According to DFT-r2SCAN, La₂Cu₂In (P4/mbm, #127) has a temperature coefficient of resistance (TCR) at 300 K of 0.34 % per K, an electrical resistivity at 77 K of 17 micro-ohm cm, an electrical resistivity ρ at 300 K of a 8 nm wire oriented along the most favourable of the three axes of 75 micro-ohm cm, a current-weighted MFP at 300 K of 2.5 nm, a Drude lifetime τD at T = 300 K of 5.6 fs and an electronic thermal conductivity LσT at 300 K (Wiedemann–Franz) of 9.4 W m-1 K-1.
According to DFT-r2SCAN, CaLaSn2 (Amm2) has a temperature coefficient of resistance (TCR) at 300 K of 0.35 % per K, an electrical resistivity at 77 K of 17 micro-ohm cm, an electrical resistivity ρ at 300 K of a 8 nm wire oriented along the most favourable of the three axes of 54 micro-ohm cm, a current-weighted MFP at 300 K of 3.7 nm, a Drude lifetime τD at T = 300 K of 9.3 fs and an electronic thermal conductivity LσT at 300 K (Wiedemann–Franz) of 8.3 W m-1 K-1.